First-principles data

gas-phase dissociative ionization e⁻ + TiCl(OMe) → TiCl⁺ + OCH3 + 2 e⁻
functional: r²SCAN-D4//ωB97X-D3(BJ)
remark: not checked against measurements
thermodynamic threshold energy at 0 K: 11.86 eV